Calculated properties

silanol-terminated alpha-quartz SiO2 (0001) surface, 9.7 OH nm⁻², all geminal, etch step (*O)2Si(OH)2 + HF(g) + NH3(g) → (*O)SiF(OH)2 + *OH + NH3(g) (HF breaking the Si-O back bond, with NH3 as the proton's relay), 1.44 nm² cell
functional: ωB97M-V//r2SCAN+rVV10
remark: not checked against measurements; a proton is already shared or passed in the adsorbed state
ΔE_co-ads of the two molecules prior to reaction (negative means binding): -1.15 eV

non-crystalline Si3N4 with surface concentrations [NH2] = 4.3 nm⁻² and [NH] = 4.3 nm⁻², etch step (*N)3Si(NH2) + HF(g) + NH3(g) → (*N)2SiF(NH2) + *NH + NH3(g) (HF breaking the Si-N back bond, with NH3 as the proton's relay), at the Si that starts bonded to N at 1.72, N at 1.75, N at 1.77 and N at 1.77 Å, whose 1.77 Å bond breaks, 1.16 nm² cell
functional: rev-vdW-DF2//r2SCAN+rVV10
remark: not checked against measurements; one patch of a glass that a learned potential made; one site of one small amorphous model; the surface is metastable, as it has a lower form
pre-reaction coadsorption energy of the two molecules (negative values indicate binding): -1.62 eV